Computed values

| Formula | Symmetry | System | Method | Remark | Result |
|---|---|---|---|---|---|
| amorphous ZrO2 on amorphous Al2O3 | - | Zr atom (bonded to 6 O at 1.96 to 2.24 Å; 2.5 Å from the defect's centre; 0.7 Å into the amorphous ZrO2 from the interface) at an O vacancy (charge +2; 0.9 Å into the amorphous Al2O3 from the interface) in a stack | r2SCAN ΔSCF on HSE06 geometries | atoms' shifts narrowly missed their lab check; one small model of the interface; includes a wider rearrangement of the stack; atoms move off their sites | core-level shift (CLS) of Zr 3d from its mean binding energy inside the pristine (defect-free) amorphous ZrO2 0.27 eV |
| HfZrO4 | Pc | C on O's site next to Sr on Hf's site, polar orthorhombic phase, Hf and Zr in alternate (001) planes, charge 0, on the O site with 2 Zr at 2.04 to 2.16 Å and 1 Hf at 2.13 Å, atom: Zr with 6 O at 2.03 to 2.29 Å and 1 C at 2.12 Å, 2.1 Å from the defect | PBEsol ΔSCF on r2SCAN geometries | such values missed their lab check, which had only other elements | Zr 3d core-level shift relative to the perfect crystal -1.07 eV |
| hexagonal lanthanum oxide | P-3m1, #164 | vacancy–Zr defect pair (V_O–Zr_La), charge +3, on the O site with 4 La at 2.37 to 2.45 Å, atom: Zr with 6 O at 2.14 to 2.18 Å, part of the defect | PBEsol ΔSCF on r2SCAN geometries | such values missed their lab check, which had only other elements | Zr 3d BE shift referenced to the zirconium-on-lanthanum defect with charge +1 0.03 eV |
| ZrSiO4 (zirconium silicate) | I41/amd, #141 | vacancy–F defect pair (V_Si–F_O), charge -3, atom: Zr with 7 O at 1.99 to 2.42 Å and 1 F at 2.23 Å, 2.2 Å from the defect | r2SCAN ΔSCF | such values missed their lab check, which had only other elements | Zr 3d core-level shift relative to the perfect crystal -1.10 eV; Zr 3d initial-state CLS vs. defect-free bulk -1.15 eV; final-state term of the Zr 3d CLS (referenced to the defect-free bulk) 0.05 eV |
| w-aluminum nitride | - | vacancy–Zr defect pair (V_N–Zr_Al), charge -2, atom: Zr with 4 N at 2.16 to 2.89 Å and 3 Al at 2.70 to 2.78 Å, part of the defect | r2SCAN ΔSCF | such values missed their lab check, which had only other elements | Zr 3d BE shift referenced to the zirconium-on-aluminum defect with charge +1 -4.15 eV; initial-state Zr 3d binding-energy shift with respect to the Zr_Al defect with charge +1 -3.38 eV; final-state component of the Zr 3d CLS (vs. Zr_Al with q = +1) -0.77 eV |
| orthorhombic Hf0.5Zr0.5O2(100) on amorphous SiO2 | - | Zr atom (bonded to 6 O at 2.05 to 2.22 Å and 1 Cl at 2.40 Å; bonded to the added Cl; 1.7 Å into the orthorhombic Hf0.5Zr0.5O2 from the interface) at an O vacancy with added Cl (charge +1; 0.6 Å into the orthorhombic Hf0.5Zr0.5O2 from the interface) in a stack | PBEsol ΔSCF on HSE06 geometries | atoms' shifts narrowly missed their lab check; one small model of the interface; the alloy is an ordered stand-in | change in the same atom's Zr 3d binding energy on introducing the defect 0.36 eV; initial-state contribution to the Zr 3d core-level shift relative to the same atom without the defect 0.45 eV; screening part of the defect-induced Zr 3d core-level shift (same atom, with vs. without the defect) -0.09 eV |
| bixbyite indium oxide | Ia-3, #206 | Zr–Ga defect pair (Zr_In–Ga_In), charge +1, on the In site with 6 O at 2.18 Å and the In site with 6 O at 2.13 to 2.23 Å, atom: Zr with 6 O at 2.07 to 2.20 Å, part of the defect | PBEsol ΔSCF on r2SCAN geometries | such values missed their lab check, which had only other elements | Zr 3d BE shift referenced to the zirconium-on-indium defect with charge +1 -0.02 eV |
| orthorhombic Hf0.5Zr0.5O2 MIM structure (W(001) electrodes, O excess of 6.0 atoms/nm²) | - | Zr atom (bonded to 7 O at 2.04 to 2.49 Å; 2.9 Å from the defect's centre; 2.4 Å into the orthorhombic Hf0.5Zr0.5O2 from the electrode's outer plane that the polarization points towards) at a W vacancy (in the electrode's outer plane that the polarization points towards) in a stack | LAK ΔSCF on r2SCAN geometries | atoms' shifts narrowly missed their lab check; one small model of the interface; the stack has a lower, rebuilt form; includes a wider rearrangement of the stack; atoms move off their sites; without the defect, a final state screened by an electron from the metal, up to 1 eV under the poorly screened one; a final state screened by an electron from the metal, up to 1 eV under the poorly screened one | change in the same atom's Zr 3d binding energy on introducing the defect 0.79 eV |